Computed values

| crystal | system | theory | remark | Cl 2p3/2 binding energy minus that of Cl bonded to Si in gaseous SiH₂Cl₂ [eV] |
|---|---|---|---|---|
| clean Ge(100)-p(2×2) with buckled dimers | Cl atom (in ClH2Si; bonded to Si) of reacted SiH2Cl2 (split into ClH2Si (on Ge) and Cl (on Ge)), at a coverage of 0.78/nm² | PBEsol ΔSCF on r2SCAN+rVV10 geometries | not checked against measurements; other products may be lower | -2.16 |